W at the Σ3 (111)[1-10] symmetric tilt grain boundary in bcc Mo, one solute atom per 0.69 nm² by RPBE (remark: only its sign in r2SCAN was checked against measurements) -> ΔW_sep per solute atom (Rice-Wang), solute at the most stable site of either fracture surface, negative for embrittlement 0.04 eV